Simulation summary

We ran r²SCAN+SOC on Y6RhIn2 (P-62m) and found that its average DOS within approximately ±0.4 eV of the Fermi level is 1.236 states/eV per atom.